Calculated properties

N_S in hexagonal Hf4SeS (P-6m2, no. 187) (substituted fraction x = 1/4) was studied in r2SCAN+SOC, where its density of states within about 0.4 eV of the Fermi level equals 0.351 states/eV per atom.